Within B3LYP-D4/C-PCM with no outer waters, [Si(C₂H₅O₂)(OH)₃]⁰(aq) (tetrahedral, singlet, ligand bound by 1 alcohol O, protonated at alcohol O; ligand, in any protonation state: ethylene glycol) is found to have a bond length from Si to the ligand's alcohol O of 1.633 Å, a minimum Si–OH bond distance of 1.630 Å and a longest Si–O(hydroxo) distance of 1.640 Å.